First-principles data

With r2SCAN+rVV10, we obtain for the reaction AsH3(g) + CH3* → AsH2* + CH4(g) (exchange with a surface group; the molecule's H atom bonds to the surface group's C atom, and the rest of the molecule stays on the surface) at a surface Al atom on otherwise clean AlAs(110) surface (next to an H-covered As atom, in-plane cell area 1.36 nm²) a Bader charge of the reacting C atom at the transition state of -0.69 e, a Bader charge of the reacting As atom at the transition state of 0.02 e and a Bader charge of the reacting H atom at the transition state of 0.19 e.

Calculations on the reaction NH3(g) + C2H5* → NH2* + C2H6(g) (exchange with a surface group; the molecule's H atom bonds to the surface group's C atom, and the rest of the molecule stays on the surface) at a surface Ga atom on otherwise clean GaN(11-20) surface (next to an H-covered N atom, in-plane cell area 1.14 nm²) with r2SCAN+rVV10 yield a Bader charge of the reacting C atom at the transition state of -0.53 e.